NbMo2 (I4/mmm) / optPBE-vdW / single-crystal elastic constant C13 142.9 GPa / single-crystal elastic constant C33 389.2 GPa / single-crystal elastic constant C44 79.32 GPa / VRH Poisson's ratio 0.316 / vL (polycrystal) 6.113 km s⁻¹ / speed of sound (shear waves, polycrystal) 3.171 km s⁻¹
ordered Ga0.8Al0.2P (R3m) / DFT-PBEsol / single-crystal elastic constant C13 41.51 GPa / single-crystal elastic constant C33 173.4 GPa / single-crystal elastic constant C44 45.72 GPa / VRH Poisson's ratio 0.249 / Vickers hardness predicted by an empirical model 7.800 GPa / vL (polycrystal) 6.378 km s⁻¹
Sr2MgS3 (P-3m1) / DFT-PBEsol / single-crystal elastic constant C13 39.36 GPa / single-crystal elastic constant C33 103.3 GPa / single-crystal elastic constant C44 41.47 GPa / VRH Poisson's ratio 0.262 / vL (polycrystal) 5.449 km s⁻¹ / speed of sound (shear waves, polycrystal) 3.094 km s⁻¹
ordered In0.25Al0.75P0.5Sb0.5 (R3m) / DFT-PBEsol / single-crystal elastic constant C13 34.40 GPa / single-crystal elastic constant C33 122.1 GPa / single-crystal elastic constant C44 27.51 GPa / VRH Poisson's ratio 0.280 / Vickers hardness predicted by an empirical model 4.852 GPa / vL (polycrystal) 5.110 km s⁻¹
ordered In0.5Al0.5Te (R3m) / DFT-PBEsol / single-crystal elastic constant C13 25.55 GPa / single-crystal elastic constant C33 69.12 GPa / single-crystal elastic constant C44 26.65 GPa / VRH Poisson's ratio 0.261 / vL (polycrystal) 3.467 km s⁻¹ / speed of sound (shear waves, polycrystal) 1.972 km s⁻¹
ordered Ba0.5Sr0.5F (R-3m) / DFT-PBEsol / single-crystal elastic constant C13 23.96 GPa / single-crystal elastic constant C33 64.11 GPa / single-crystal elastic constant C44 16.86 GPa / VRH Poisson's ratio 0.312 / vL (polycrystal) 3.852 km s⁻¹ / speed of sound (shear waves, polycrystal) 2.015 km s⁻¹
Fe4Co3Ni9 (R-3m) / DFT-PBEsol / single-crystal elastic constant C13 120.2 GPa / single-crystal elastic constant C33 441.1 GPa / single-crystal elastic constant C44 98.86 GPa / maximum local spin moment 2.845 μ_B / VRH Poisson's ratio 0.292
Cs2AgAuCl2Br4 (I4/mmm) / DFT-PBEsol / single-crystal elastic constant C13 6.25 GPa / single-crystal elastic constant C33 27.19 GPa / single-crystal elastic constant C44 3.60 GPa / VRH Poisson's ratio 0.323 / vL (polycrystal) 2.290 km s⁻¹ / speed of sound (shear waves, polycrystal) 1.171 km s⁻¹